DFT results

Within DFT-LDA, a (11-20)-oriented ScAuSi surface (space group P-6m2, hexagonal) (8.4 Å film) (remark: doubtful: it includes the strain energy of another functional's geometry) is found to have a surface formation energy of 1.83 J/m2. The (11-20) surface of Ti2InN (space group R3m) (4.6 Å film) was studied in HISS (remark: doubtful: it includes the strain energy of another functional's geometry), where its surface formation energy equals 1.85 J/m2. Within r2SCAN+SOC, a (110)-oriented HfH2Se2 surface (space group C2/m, monoclinic) (13.2 Å film) (remark: doubtful: it includes the strain energy of another functional's geometry) is found to have a surface formation energy of 0.36 J/m2. a (10-10)-oriented CaPtSn surface (space group P-62m, hexagonal) (12.7 Å film) was studied in SG4 (remark: doubtful: it includes the strain energy of another functional's geometry), where its surface formation energy equals 1.07 J/m2. Within DFT (PBEsol), a (110)-oriented Mg3La4Co2 surface (space group P2/m, monoclinic) (6.6 Å film) is found to have a surface formation energy of 1.04 J/m2. Within SG4, a (110)-oriented MgInBi surface (space group F-43m, cubic) (12.4 Å film) is found to have a surface formation energy of 0.53 J/m2. Within r2SCAN meta-GGA, the (11-20) surface of KIrSe2 (space group R-3m) (5.8 Å film) is found to have a surface formation energy of 0.82 J/m2. a (110)-oriented Gd2AgZn surface (space group P4/mmm, tetragonal) (5.1 Å film) was studied in HSE06 hybrid DFT (remark: doubtful: it includes the strain energy of another functional's geometry), where its surface formation energy equals 1.00 J/m2. a (10-10)-oriented Hf6GaP2 surface (space group P-62m, hexagonal) (12.3 Å film) was studied in SOGGA (remark: doubtful: it includes the strain energy of another functional's geometry), where its surface formation energy equals 2.14 J/m2. Within HSE06 hybrid DFT, a (11-20)-oriented PtNiF2 surface (space group R-3m, rhombohedral) (7.0 Å film) (remark: doubtful: it includes the strain energy of another functional's geometry) is found to have a surface formation energy of 0.57 J/m2. Within DFT (PBEsol), a (101)-oriented VMo4GeSi2 surface (space group I4/mcm, tetragonal) (8.6 Å film) is found to have a surface formation energy of 2.38 J/m2. Within DFT-LDA, the (100) surface of BaAl2S4 (space group I422) (15.3 Å film) (remark: doubtful: it includes the strain energy of another functional's geometry) is found to have a surface formation energy of 0.34 J/m2.